{"compound": "Ti₃SiC₂", "space_group": "P6₃/mmc, no. 194", "system": "bismuth on the carbon site", "method": "PBEsol on r2SCAN geometries", "remark": "not checked against measurements", "solution energy of Bi relative to bulk Bi and diamond [eV]": 8.28}
{"compound": "Mg_Si substitutional defect at the (011) twin boundary of MnP-type NiSi", "system": "1.51 solute atoms/nm²", "method": "RPBE", "remark": "not checked against measurements; the solute's site lies off the boundary plane", "ΔE_seg, most stable site, referenced to the like site in bulk NiSi (negative for binding) [eV]": 0.08}
{"compound": "cubic BN (F-43m) doped with S on 1.56% of the N sites (1.3×10²¹ cm⁻³)", "system": "regularly spaced neutral dopants, constrained to the pristine r2SCAN cell, no SO coupling", "method": "HSE06 on r2SCAN geometries", "remark": "not checked against measurements", "Fermi level position with respect to the conduction band edge (EF − Ec) [eV]": 0.487}
{"compound": "Mo", "space_group": "Im-3m, no. 229", "system": "substitutional-interstitial Cl-O pair (Cl on the Mo site), 108-site supercell, pair distance 2.71 Å, no shared host neighbors, O coordinated to 5 Mo", "method": "r2SCAN meta-GGA", "excess relaxation volume of the pair over the two separated defects combined [Å3]": -0.1, "maximum displacement d_max of the host atoms [angstrom]": 0.36, "Cl Bader charge [e]": -0.78, "minimum Cl-Mo distance [angstrom]": 2.46, "off-center displacement of Cl [angstrom]": 0.40, "O Bader charge [e]": -1.24}
{"compound": "a-InGaZnO₄ (cooling rate 3 K/ps)", "system": "O atom (neighbours Ga at 1.87 Å (which has 4 O), Zn at 1.99 Å (5 O), In at 2.22 Å (6 O), In at 2.29 Å (6 O)), defect-free quenched configuration #8, spectral broadening 1 eV, measured ZnO peak used as the energy calibration standard", "method": "r2SCAN with a full core hole", "remark": "not checked against measurements; a learned potential made the glass", "peak absorption cross section at the oxygen K edge (1st peak out of 4) [Mb]": 1.06, "oxygen K-edge photoabsorption cross section at peak 2 of 4 [Mb]": 1.05, "σ_abs at the 3rd of 4 O K-edge peaks [Mb]": 0.49, "oxygen K-edge X-ray absorption cross section at peak 4 of 4 [Mb]": 0.44}
{"compound": "aluminum nitride (AlN)", "system": "complex of titanium on the aluminum site and lithium on the aluminum site, charge 0, spin 1/2, about Cs symmetry, nucleus: N with 4 Al at 1.89 to 1.91 Å, 2.88 Å from the atom with the most spin, mean of 2 alike", "method": "HSE06 hybrid DFT", "smallest-magnitude principal value of the ¹⁴N hyperfine tensor [MHz]": 1.10, "¹⁴N principal hyperfine coupling constant (middle by magnitude) [MHz]": 1.14, "A(¹⁴N) principal value (largest in magnitude) [MHz]": 8.52, "core-polarization contribution to the ¹⁴N isotropic hyperfine coupling constant [MHz]": -2.29}
{"compound": "a shorted capacitor of polar (Pca21) Hf0.5Zr0.5O2 (001) between Ni(001) electrodes", "system": "4 cation planes thick, ordered alloy, fcc Ni strained to fit the film, abrupt single-domain model, polarization counted from cubic fluorite, at the interface that the polarization points toward", "method": "r2SCAN+rVV10", "remark": "not checked against measurements", "film–electrode spacing, measured from the outermost cations to the first electrode plane [angstrom]": 2.27, "buckling of the interfacial electrode plane [angstrom]": 0.49, "Bader charge summed over the near half of the electrode, per interface area [e/nm²]": -1.33, "mean magnetic moment in the electrode's first plane [μB]": 0.63, "average Bader charge per O atom in the film's outermost O layer [e]": -1.26, "maximum protrusion of film oxygen beyond the film's outermost cations [angstrom]": 0.55}
{"compound": "isolated Ni adatom on Pd(100)", "method": "DFT (PBEsol)", "ΔE for adatom–surface atom exchange [eV]": 0.040}